Simulation summary

HSE predicts that ScInO3 [R3c] (in the unit cell of YScO3) has a calculated minimum direct energy gap of 4.053 eV.